With HSE, we obtain for the (11-20) face of KNCO [R3m] (slab thickness = 8.3 Å) a conduction band minimum below the vacuum level of 1.09 eV. Calculations on Nb3Ir [Pm-3n] with r²SCAN+SOC yield a density of states N(E) averaged over approximately EF ± 0.4 eV of 0.664 states/eV per atom. Calculations on a S_Se center (next to 3 Cd and 1 Mg) in MgCd6ZnSe8 [I-4m2] (1 out of 16) with r²SCAN yield a calculated largest energy gap near the Fermi level of 1.330 eV and a calculated E_LUMO − E_HOMO of 1.330 eV. Calculations on Pb substituting for In (6-fold site) in MgIn2O4 [Imma] (1 in 8) with PET-OMat-S+D3(BJ) (machine-learned potential) yield a substitution energy of 2.47 eV. Calculations on the (100) face of zinc tantalate [Imm2] (slab thickness = 8.4 Å) with HSE yield an ionization energy of 7.86 eV. Calculations on the (11-20) face of NiCu3 [R-3m] (slab thickness = 5.0 Å) with GGA-PBEsol yield a surface formation energy of 2.19 J m-2. Calculations on Ga3AlP2As2 [Pm] with HSE yield a calculated band gap Eg of 1.82 eV. With r²SCAN+SOC, we obtain for the (110) face of Sc2PdCu2 [I4/mmm] (slab thickness = 11.6 Å) a work function φ of 3.79 eV. With HSE, we obtain for a Pd_Ni center in Ni2VPO7 [Cm] (1 out of 6) (remark: doubtful: a missing or small moment may come from starting with too little spin, or none) a substitution energy of 2.95 eV. Calculations on CsCuSe [Cmcm] with GGA-PBEsol yield a minimum optical phonon frequency ω_min at the Γ point (imaginary modes negative) of 22.14 1/cm. Calculations on a neutral Co_Pt center in Fe2CoPt [I-4m2] (36-atom cell, μi = μi(pure element)) with r²SCAN+rVV10 (remark: doubtful: it includes the strain energy of another functional's geometry) yield a formation enthalpy of 0.74 eV. With r²SCAN, we obtain for the (100) face of Nb6PtGa [I4/mmm] (slab thickness = 7.1 Å) an average nearest-neighbor distance of 2.736 Å, an extent of the slab's atomic coordinates along the surface normal of 5.535 Å and a shortest interatomic contact of 2.674 Å.